Computed values

DFT-r2SCAN predicts that Ga on Al's site next to interstitial N in wurtzite AlN (space group P63mc) (charge +3) (remark: such values missed their lab check, which had only other elements) has an Al 2p E_B(defective) − E_B(pristine) in the initial-state picture for an atom 3.0 Å from the defect centre of 2.15 eV, an Al 2p E_B(defective) − E_B(pristine) in the initial-state picture for an atom 3.1 Å from the defect centre of 1.80 eV, an Al 2p E_B(defective) − E_B(pristine) in the initial-state picture for an atom 3.3 Å from the defect centre of 1.84 eV, an initial-state Al 2p core-level shift (CLS) in binding energy vs. pristine bulk, mean over 2 atoms 3.6 Å from the defect centre of 1.13 eV, an initial-state Al 2p core-level binding energy shift relative to the pristine crystal, averaged over 2 atoms at 3.8 Å from the defect center (lower value of 2 inequivalent site types at that distance) of 1.12 eV and an initial-state ΔE_B(Al 2p) w.r.t. perfect crystal (one atom at r = 3.8 Å from defect center, higher-valued of 2 site types at this r) of 1.22 eV.